Simulation summary

formula, symmetry, case, method, remark, result, experiment
gaseous WO2(OiPr)2⁺, -, "doublet, cation of: diisopropoxodioxotungsten", ωB97X-D3(BJ), -, zero-point energy 5.540 eV, -
a 2-atom Pt cluster on monolayer WS2, -, lowest heaped or upright form, r²SCAN+rVV10, -, "d_min(Pt-Pt) in the cluster 2.36 Å; shortest interatomic distance to S in the surface 2.38 Å; cluster charge by Bader (QTAIM) partitioning -0.05 e; Hirshfeld net spin population N↑ − N↓ of the cluster 1.7 μ_B; E_adh (vs. isolated cluster at its as-adsorbed geometry, positive if bound) 1.96 eV", -
Si-doped Σ17(530)[001] symmetric tilt grain boundary in bcc Mo, -, "on Mo sites, solute coverage 3.46 atoms/nm²", LAK + Landauer transport, the same calculation in r2SCAN missed its lab check on pure metals' clean boundaries; may not be converged, "Δγ_GB (specific resistance change from the clean GB) -0.052 fΩ m²; area-normalized resistance 0.885 fΩ m²; ⟨R⟩, average electron reflection probability 50.6 %; G/A (Landauer) 0.5717 ×10¹⁵ S/m²", -
an O vacancy in amorphous In-Ga-Zn oxide (In:Ga:Zn = 5:1:6), -, "Fermi level at the conduction band minimum, against ½O2", r2SCAN, a learned potential made the glass; not checked against measurements, SD of E_form over sites (charge state +2) 0.55 eV, -
Si–Ge bond cleavage in Si(GeH₃)(OH)₂-GeH₃ (SiGe cluster model) by HO₂⁻ in aqueous solution with the anion's O–O bond left intact, -, "3 extra explicit H2O, [etchant] = 1 M, associative pathway", ωB97M-V/SMD//B3LYP-D4, this method missed its lab check; ωB97M-V's barriers for Ge and SiGe are far above those from measured etch rates, ΔE‡_elec(gas) contribution to ΔG‡ (25 °C) 11.8 kJ/mol; implicit-solvent correction to the activation free energy at 25 °C 17.7 kJ/mol; zero-point vibrational energy (ZPVE) contribution to the Gibbs energy of activation at 25 °C 0.6 kJ/mol; thermal enthalpy part of the Gibbs energy barrier at 25 °C -3.4 kJ/mol; activation entropy term −TΔS‡ at 25 °C 9.1 kJ/mol, -
P substituting for Al at the Σ11 (113)[1-10] symmetric tilt grain boundary in L12 Al3Sc, -, one solute atom per 1.11 nm², RPBE, not checked against measurements, energy of the solute at its most stable segregation site minus that on a substitutional site in bulk Al₃Sc -0.61 eV, -
the aqueous equilibrium [Ru(H2O)6]²⁺ + NH3 ⇌ [Ru(NH3)(H2O)5]²⁺ + H2O, -, -, ωB97M-V/C-PCM//B3LYP-D4 with no outer waters, the same calculation in ωB97M-V/SMD missed its lab check, log stability constant (log₁₀ K) at 25 °C 9.4, -
gaseous Co(CO)(NO), -, name: carbonyl(nitrosyl)cobalt, r²SCAN-D4//ωB97X-D3(BJ), "not a one-electron transition, so may not be a spectrum's first strong band", IE_v 7.78 eV, -
gas-phase reaction SnI4 + H2O → SnI3(OH) + HI, -, -, transition-state theory on PBE0-D3(BJ), not checked against measurements; the saddle lies below the separated products; the barrier from the reactants' complex may be much higher, decadic logarithm of the rate per molecule (s⁻¹) at T = 200 °C with 100 Pa of the co-reactant -6.0; decadic logarithm of the rate per molecule (s⁻¹) at T = 300 °C with 100 Pa of the co-reactant -4.3; decadic logarithm of the rate per molecule (s⁻¹) at T = 400 °C with 100 Pa of the co-reactant -3.2, -
InAs, -, Mn on the In site, r²SCAN+rVV10 with HSE06 band edges, "spin-orbit coupling matters here, and is left out; less sure for a partly filled d or f shell; this method missed its lab check", (0/-1) level relative to the valence band maximum 0.16 eV; (0/-1) level's depth below the conduction band minimum 0.27 eV, "InAs (F-43m): defect level above the valence band 23 meV (for Mn, acceptor, InMnAs alloy film, acceptor concentration up to 1.0e18 cm-3), defect level above the valence band 17 meV (for Mn, acceptor, InMnAs alloy film, lowered by acceptor concentration of 1.5e18 cm-3)"
clean (0001) surface of ruthenium, -, "reaction [C4H10O3P]H* + Hf(NMe2)4 → [C4H10O3P]Hf(NMe2)3* + HNMe2 (Hf(NMe2)4 = tetrakis(dimethylamido)hafnium) at a full inhibitor layer of butylphosphonic acid (bound by BuPO3H2 → PC4H10O3* + ½ H2; 5.7 per nm²), less one molecule per cell,, A = 1.57 nm², P = 10 Pa", transition-state theory on optB88-vdW//r²SCAN+rVV10, "not checked against measurements; a lower path may exist; an inhibitor lifts off the surface, over an unknown barrier; from a constrained structure, not a true saddle; the reference layer relaxed to a lower form; with estimated vibrations", "Arrhenius activation energy for reaction from the adsorbed state (250 °C) 0.74 eV; lg(k/s⁻¹) for the reaction starting from the adsorbed state, 250 °C 1.5; log10 of the probability of reaction per gas-surface collision at 250 °C -10.5", -
HfO₂ on In₂O₃ (both amorphous), -, added N atom (bonded to 2 O at 1.40 Å and 1 Hf at 2.05 Å; 0.8 Å into the amorphous In2O3 from the interface) at an O vacancy with added NH (charge +4; 1.3 Å into the amorphous In2O3 from the interface) in a stack, HSE06, one small model of the interface; includes a wider rearrangement of the stack; atoms move off their sites; the passivant doesn't stay bonded at the defect, ground-state IAO charge of N -0.12 e, -
NiSi, Pnma, "free-standing 1.17 nm thick (010) film, 7 atomic layers, 300 K, current along [100]", r2SCAN, not checked against measurements, ballistic conductance per unit width G/W 9.00 G₀/nm; ballistic conductance per unit area 0.597 ×10¹⁵ S/m²; Sharvin conductance per unit area relative to the bulk value 0.923; σ/σ_bulk in the constant relaxation time approximation with τ = τ_bulk 0.659, -
gas-phase reaction SiCl2(CH3)2 → SiCl2(CH2)(CH3) + H, -, -, optB88-vdW//PBE0-D3(BJ), not checked against measurements, enthalpy of reaction at 298 K 421.1 kJ/mol, -
β-Si₃N₄, "P6₃/m, #176", "Ca on the Si site, charge state -2, free-carrier scattering neglected, defect concentration 1 × 10²⁰ cm⁻³, T = 300 K, RTA", r²SCAN + T-matrix and Boltzmann transport, this method missed its lab check on dopants that give free carriers; the defect's scattering is probably a little low; this method makes the pure crystal's conductivity far too high, 50% accumulation frequency of the lattice thermal conductivity 3.4 THz; cutoff phonon mean free path for 50% accumulation of κ_lat 91 nm, -
amorphous oxide with a metal composition of In:Ga:Zn = 2:1:2, -, "O atom (bonded to 1 In and 2 Zn; 3.01 Å from the defect) at an O vacancy holding one H (charge +1; as H on metal; the missing O was bonded to 2 In and 2 Zn; nearest metals In at 2.1 Å, In at 2.3 Å, Zn at 2.5 Å, Zn at 3.1 Å and In at 3.7 Å)", HSE06 on r²SCAN geometries, such values missed their lab check; a learned potential made the glass, nuclear quadrupole coupling constant C_Q of ¹⁷O 4.85 MHz, -
asymmetric 56° (1̄ 1 1̄0)/(1 0 1) GB in C11b-MoSi₂, -, -, PBEsol, not checked against measurements, grain-boundary energy γ_GB 2.46 J m-2, -
a free-standing (101) film of 6 cation layers cut from polar orthorhombic (Pmn21) HfO2, -, "indexed on a 3.4 × 5.1 × 3.8 Å cell, with 1 × (F⁻ added on the positive face and O replaced by F on the negative face) per 26 Å² cell", r²SCAN+rVV10, not checked against measurements; it may have no barrier to the lower form; only metastable, vacuum level offset ΔE_vac (positive polar face minus negative polar face) 0.00 eV, -
amorphous InGaZnO4 of low density (5.53 g/cm³), -, "Zn atom (bonded to 4 O; 3.53 Å from the defect) at interstitial H (charge -1; as H on metal; nearest metals In at 1.9 Å, In at 2.3 Å, Ga at 3.2 Å, In at 3.2 Å and In at 3.3 Å)", r2SCAN, such values missed their lab check; a learned potential made the glass; usually not the lowest form at this charge, zinc-67 quadrupolar coupling C_Q 27.7 MHz; asymmetry parameter η of the electric field gradient tensor 0.53, -
polar Pca2₁ HfO₂ containing Mg on 3.12% of cation sites together with compensating O-site vacancies on 1.56% of O sites, -, "(111) thin film, in-plane biaxial strain -2%, one Hf₃₁MgO₆₃ quasirandom supercell, homogeneous ferroelectric switching with the path passing through the tetragonal polymorph", r2SCAN, the same calculation in r2SCAN+rVV10 missed its lab check; real films switch at far lower fields, "intrinsic switching field from the maximum slope of the energy path, forward 13.5 MV/cm; intrinsic switching field from the maximum slope of the energy path, backward 10.7 MV/cm", -
NiAl(110) (clean surface), -, "O atom (bonded to C and Si) of intact adsorbed Si(OEt)4, θ = 1.08 nm⁻²", r²SCAN ΔSCF on r²SCAN+rVV10 geometries, "its lab check passed, but had no case like this; partly dissociated, with a bond stretched by over 18%; the hole is probably overscreened in this small cell", "O 1s binding energy (referenced to the Fermi level, calibrated to one measured line) 532.18 eV", -
zincblende SiGe, "F4̄3m, #216", "B on the Ge site next to a Si vacancy defect, ordered-alloy cell, N↑ − N↓ equivalent to 1 μB with defect charge 0 and 2 μB with defect charge -1", HSE06, "the spin is unsure; such barriers missed their lab check, and real ones can be far lower", "Marcus barrier for conduction-band electron capture by the 0 charge state 0.48 eV; nonradiative hole capture barrier in the Marcus approximation, charge state -1 before capture 0.14 eV", -
a Si dangling bond (backed by two N and one O) near the interface of Si2N2O on Si(001), -, "3.4 Å into the amorphous Si2N2O from interface 2, total charge 0, reaction: Si-H + HF → Si-F + H2", RPBE + transition-state theory with a kT/h prefactor, one path at one site in one model; the reactants have a lower arrangement; not checked against measurements, "order of magnitude, log10(k/s⁻¹), of the forward rate with zero-point vibrational energy correction at 125 °C -3.1; order of magnitude, log10(k/s⁻¹), of the forward rate with zero-point vibrational energy correction at 400 °C 3.7", -
pristine copper (111) substrate, -, "Cl atom (in Cl5Si2; bonded to Si; Cl-Si 2.07 Å) of reacted Si2Cl6 (split into Cl5Si2 (on Cu) and Cl (on Cu)), θ = 1.14 nm⁻²", RPBE ΔSCF on r²SCAN+rVV10 geometries, not checked against measurements; other products may be lower, Cl 2p3/2 CLS vs. Si-bonded Cl in gas-phase Si₂Cl₆ (WF of the adsorbate-free surface added) -2.11 eV, -